First-principles data

DFT-PBE run on LaRu3Si2 [P6/mmm], under biaxial strain of +3% in the (0001) plane finished: average DOS within approximately ±0.2 eV of the Fermi level = 0.688 states/eV per atom, E_strain = 8.524 meV/atom, mean biaxial stress (tension positive) = 2.093 GPa
DFT-r2SCAN run on ordered W0.5Mo0.5N [Pmm2], uniaxial strain ε = -0.75% along [010] finished: average DOS within approximately ±0.2 eV of the Fermi level = 0.513 states/eV per atom, avg. Fermi velocity v_F = 5.426 10⁵ m/s, E_strain = 1.095 meV/atom, axial stress under uniaxial loading (tensile positive) = -4.530 GPa
revPBE run on PdPt2Ni [Pmmm], in the unit cell of CoPt2Ni finished: average DOS within approximately ±0.2 eV of the Fermi level = 1.521 states/eV per atom, avg. Fermi velocity v_F = 2.812 10⁵ m/s, DOS spin polarization near E_F = -24.01 %, largest atomic spin magnetic moment = 0.687 μ_B
DFT-r2SCAN run on FeB-type titanium monosilicide [Pnma], under biaxial strain of +1.2% in the (001) plane (remark: doubtful) finished: average DOS within approximately ±0.2 eV of the Fermi level = 0.276 states/eV per atom
optB88-vdW run on PTaC2 [P3m1] finished: average DOS within approximately ±0.2 eV of the Fermi level = 0.257 states/eV per atom
DFT-r2SCAN run on ZrW2TaSi4 [Pm] finished: average DOS within approximately ±0.2 eV of the Fermi level = 0.583 states/eV per atom
DFT-PBE run on YCI, sheet, +2% uniaxial strain along a shortest lattice vector finished: average DOS within approximately ±0.2 eV of the Fermi level = 0.293 states/eV per atom, E_strain = 2.609 meV/atom, σ_2D (uniaxial, tensile positive) = 1.810 N/m
DFT-PBE run on Nb2AlC MAX phase, under biaxial strain of -0.75% in the (0001) plane finished: average DOS within approximately ±0.2 eV of the Fermi level = 0.403 states/eV per atom, E_strain = 1.738 meV/atom, mean biaxial stress (tension positive) = -2.421 GPa
DFT (LDA) run on SrNbO2Se [P4/mmm], in the unit cell of SrNbO2S finished: average DOS within approximately ±0.2 eV of the Fermi level = 0.261 states/eV per atom
DFT-PBEsol run on MnZnTe2 [P-3m1] (remark: not the ground state) finished: average DOS within approximately ±0.2 eV of the Fermi level = 0.576 states/eV per atom, avg. Fermi velocity v_F = 4.216 10⁵ m/s, DOS spin polarization near E_F = 0.74 %, largest atomic spin magnetic moment = 3.845 μ_B
DFT-r2SCAN run on rutile-type tungsten dioxide finished: average DOS within approximately ±0.2 eV of the Fermi level = 0.269 states/eV per atom
DFT-PBEsol run on CuZr [Pm-3m], under biaxial strain of -1.5% in the (111) plane finished: average DOS within approximately ±0.2 eV of the Fermi level = 1.330 states/eV per atom, avg. Fermi velocity v_F = 3.114 10⁵ m/s, E_strain = 4.623 meV/atom, mean biaxial stress (tension positive) = -2.818 GPa
PBE+D3(BJ) run on In2S2Se [P-3m1] finished: average DOS within approximately ±0.2 eV of the Fermi level = 0.354 states/eV per atom
PW91 run on TaCoNiSi2 [I-4m2], in the unit cell of HfCoNiSi2 finished: average DOS within approximately ±0.2 eV of the Fermi level = 0.628 states/eV per atom, DOS spin polarization near E_F = -7.63 %, largest atomic spin magnetic moment = 0.453 μ_B
PW91 run on NiCu3Al4 [Pmmm], uniaxial strain ε = +2.4% along [100] (remark: doubtful: the k-mesh, or the interpolation on it, may be too coarse) finished: average DOS within approximately ±0.2 eV of the Fermi level = 0.220 states/eV per atom
DFT-PBEsol run on PdAu [R-3m], +1.2% uniaxial strain along [1-100] (remark: doubtful: the average over energy may be far from the value at the Fermi level itself, and can even change the other way) finished: average DOS within approximately ±0.2 eV of the Fermi level = 0.660 states/eV per atom
DFT-PBE run on Fe2Co2N [P4/mmm] finished: average DOS within approximately ±0.2 eV of the Fermi level = 0.891 states/eV per atom, DOS spin polarization near E_F = -54.82 %, largest atomic spin magnetic moment = 2.212 μ_B
WC run on W5Co [Cmmm] finished: average DOS within approximately ±0.2 eV of the Fermi level = 0.896 states/eV per atom, DOS spin polarization near E_F = -18.17 %, largest atomic spin magnetic moment = 1.276 μ_B
DFT-PBEsol run on Sc2Nb2CN3 [R-3m], under biaxial strain of -3% in the (0001) plane finished: average DOS within approximately ±0.2 eV of the Fermi level = 0.387 states/eV per atom, E_strain = 32.99 meV/atom, mean biaxial stress (tension positive) = -15.79 GPa
DFT-PBEsol run on barium vanadium sulfide (BaVS3) [P63/mmc], +4.5% [0001]/[1-100] shear strain finished: average DOS within approximately ±0.2 eV of the Fermi level = 0.719 states/eV per atom, DOS spin polarization near E_F = 81.60 %, largest atomic spin magnetic moment = 0.723 μ_B, E_strain = 0.195 meV/atom, tangential stress = 0.091 GPa
DFT (LDA) run on Mg5In [R32] finished: average DOS within approximately ±0.2 eV of the Fermi level = 0.421 states/eV per atom
DFT-PBEsol run on RbKSb2O6 [P4/mmm] (remark: doubtful) finished: average DOS within approximately ±0.2 eV of the Fermi level = 0.125 states/eV per atom
r2SCAN+D3(BJ) run on WHfSe2Te2 [P-6m2], +2% [11-20] uniaxial strain, lateral dimensions fixed finished: average DOS within approximately ±0.2 eV of the Fermi level = 0.239 states/eV per atom, E_strain = 3.063 meV/atom, axial stress under uniaxial loading (tensile positive) = 1.667 GPa
DFT-PBEsol run on NbNi4Sn [F-43m], in the unit cell of ZrNi4Sn finished: average DOS within approximately ±0.2 eV of the Fermi level = 0.851 states/eV per atom, DOS spin polarization near E_F = -20.89 %, largest atomic spin magnetic moment = 0.204 μ_B
r2SCAN+rVV10 run on HgSnNP [P-6m2] finished: average DOS within approximately ±0.2 eV of the Fermi level = 0.681 states/eV per atom, avg. Fermi velocity v_F = 3.671 10⁵ m/s
DFT-r2SCAN run on Cd3Y2In3 [P-6m2] finished: average DOS within approximately ±0.2 eV of the Fermi level = 0.492 states/eV per atom
DFT-PBE run on AgNiAl3 [P3m1] finished: average DOS within approximately ±0.2 eV of the Fermi level = 0.201 states/eV per atom, unscreened plasma energy averaged over polarisation directions = 5.429 eV, Drude ħω_p (ab-plane component) = 5.734 eV, free-carrier plasma energy in the c direction = 4.760 eV, product of resistivity and electron mean free path, averaged over directions = 15.75 10⁻¹⁶ Ω m², basal-plane ρλ = 14.27 10⁻¹⁶ Ω m²
DFT-PBEsol run on FeMn2CSn [P4/mmm], uniaxial strain ε = +1.5% along [100] finished: average DOS within approximately ±0.2 eV of the Fermi level = 0.881 states/eV per atom, DOS spin polarization near E_F = -17.23 %, largest atomic spin magnetic moment = 1.563 μ_B
DFT-PBE run on WTiO4 [I-4m2], at a pressure of 5 GPa finished: average DOS within approximately ±0.2 eV of the Fermi level = 0.280 states/eV per atom
DFT-PBEsol run on Fe3PtNi [P4mm] finished: average DOS within approximately ±0.2 eV of the Fermi level = 0.866 states/eV per atom, DOS spin polarization near E_F = -42.13 %, largest atomic spin magnetic moment = 2.818 μ_B
RPBE run on LaBiFe2O6 [R32], at a pressure of 2.5 GPa finished: average DOS within approximately ±0.2 eV of the Fermi level = 0.499 states/eV per atom, DOS spin polarization near E_F = -60.11 %, largest atomic spin magnetic moment = 2.793 μ_B
rVV10 run on CoNiSn2 [Pmm2], uniaxial strain ε = +2.4% along [100] finished: average DOS within approximately ±0.2 eV of the Fermi level = 0.646 states/eV per atom, avg. Fermi velocity v_F = 2.795 10⁵ m/s, DOS spin polarization near E_F = -52.10 %, largest atomic spin magnetic moment = 0.396 μ_B